- CaPt(OH)6 (R3): r²SCAN+rVV10 heat of formation -1.34 eV/atom
- orthorhombic CsZr5As3 (Cmcm, orthorhombic): DFT-r2SCAN volumetric mass density 5.99 g/cm3, formation energy ΔEcp relative to the most competing phases 400 meV per atom, cohesion energy 4.82 eV/atom, DOS at the Fermi level 0.83 per eV per atom
- orthorhombic Lu3O4Br (Cmcm, orthorhombic): DFT-PBE volumetric mass density 9.12 g/cm3, formation energy ΔEcp relative to the most competing phases 68 meV per atom, cohesion energy 6.49 eV/atom
- monoclinic NiCo(TeO3)2 (P21, monoclinic): r²SCAN+U volume 14.6 Å^3/atom
- Li5(CN2)N (P3m1): DFT-r2SCAN total magnetic moment per atom 0.00 μ_B/atom
- orthorhombic cesium tetrafluoroberyllate (Pnma, orthorhombic): DFT-r2SCAN ε∞ (r2SCAN) 2.18
- orthorhombic boron phosphate (C2221, orthorhombic): DFT-HSE06 theoretical VBM–CBM gap 8.91 eV
- monoclinic CsLa2CuSe6 (C2/c, monoclinic): DFT-r2SCAN heat of formation -1.51 eV/atom
- CsBiTe2 (R-3m): DFT-PBE volume 42.2 Å^3/atom
- monoclinic RbYCl4 (P2/c, monoclinic): r²SCAN0 heat of formation -2.57 eV/atom
- tetragonal KIn3Sn (P4/nmm, tetragonal): DFT-r2SCAN total magnetic moment per atom 0.00 μ_B/atom
- rhombohedral KNbO3 (R3m): r²SCANh theoretical smallest direct gap 4.50 eV, volumetric mass density 4.63 g/cm3, formation energy ΔEcp relative to the most competing phases -94 meV per atom [measured: KNbO3 (Amm2): density = 4.64 g/cm³ (298 K)]
- tetragonal CsHfF5 (P4/m, tetragonal): DFT-HSE06 theoretical smallest direct gap 8.74 eV
- monoclinic K6Hg5O8 (C2/m, monoclinic): DFT-r2SCAN volumetric mass density 5.58 g/cm3, formation energy ΔEcp relative to the most competing phases 28 meV per atom, cohesion energy 2.59 eV/atom
- trigonal TlPd3Se5 (P31m, trigonal): DFT-r2SCAN volume 21.6 Å^3/atom
- rhombohedral PdPtBr4 (R-3, rhombohedral): HSE06+D3 volume 26.2 Å^3/atom
- EuMn2As2 (P-3m1): DFT-r2SCAN bulk modulus B 57 GPa
- orthorhombic Tb6OsIr (Amm2, orthorhombic): DFT-r2SCAN volume 26.8 Å^3/atom
- Co2CrAsO6 (R3): r²SCAN+U volume 9.9 Å^3/atom
- hexagonal YPdSn (P-62m, hexagonal): DFT-r2SCAN volumetric mass density 8.01 g/cm3, formation energy ΔEcp relative to the most competing phases 6 meV per atom, cohesion energy 4.81 eV/atom, DOS at the Fermi level 0.34 per eV per atom
- tetragonal La5S4Cl (I4/m, tetragonal): DFT-r2SCAN shear modulus of elasticity 35 GPa, Young's modulus 91 GPa
- PmAu5Zn (I-4m2): DFT-r2SCAN (remark: 4f levels left out) theoretical VBM–CBM gap 0.00 eV
- NdPd2O4 (I41/a): DFT-PBE (remark: 4f moments left out) largest atomic magnetic moment 0.06 Bohr magnetons, saturation magnetic polarisation Js 0.03 T, absolute value of the spin polarization at EF 15 %, energy of the lowest non-ferromagnetic order relative to the ferromagnetic state 1 meV per magnetic atom
- triclinic NaLi3TeO5 (P-1, triclinic): DD-r²SCANH with spin-orbit coupling theoretical VBM–CBM gap 6.58 eV
- cubic Cs2MnPdF6 (Fm-3m, cubic): DFT-r2SCAN volume 16.3 Å^3/atom
- Li3Ge2Si4N9 (P1): DFT-r2SCAN total magnetic moment per atom 0.00 μ_B/atom
- Ra2PdUO6 (I4/m): r²SCAN with spin-orbit coupling VBM spin splitting (r2SCAN) 0.000 meV, r2SCAN-calculated Rashba SOC parameter α of the VB edge 0.00 eV Å, spin splitting at the bottom of the conduction band with the r2SCAN meta-GGA 0.000 meV, Rashba parameter at the conduction band minimum (r2SCAN) 0.00 eV Å, valley splitting energy at the top of the valence band with the r2SCAN meta-GGA 0.000 meV
- cubic Li4GeSe4 (P-43m, cubic): HSEsol total magnetic moment per atom 0.00 μ_B/atom
- cubic TmScPt2 (Fm-3m, cubic): DFT-PBE (remark: 4f moments left out) total magnetic moment per atom 0.00 μ_B/atom
- Na2MnIrO6 (P21/c): DFT-r2SCAN volumetric mass density 6.35 g/cm3, cohesion energy 4.41 eV/atom, DOS at the Fermi level 0.11 per eV per atom
- NaYHg2O4 (C2/m): DFT-r2SCAN heat of formation -1.76 eV/atom
- monoclinic NiFeF6 (C2/c, monoclinic): r²SCAN+U volumetric mass density 2.94 g/cm3